Simulation summary

Crystal  Theory  Remark  Migration barrier of the pair of substitutional Ta and a vacancy on Rh sites [eV]
diffusion of tantalum in bulk rhodium  r²SCAN  this method missed its lab check  2.01